Computed values

Ir4Rh5Ni [P4/mmm] was studied in MACE-MPA-0 (machine-learned potential), where its ΔH$_f$ equals 0.00 eV atom⁻¹.

Within SevenNet-0 (machine-learned potential), Tl$_2$ReCl$_2$Br$_4$ [C2/m, no. 12] (remark: not the ground state; doubtful: it relaxed to a cell whose proportions differ from the given one's by over 8%) is found to have a ΔH$_f$ of -0.78 eV atom⁻¹.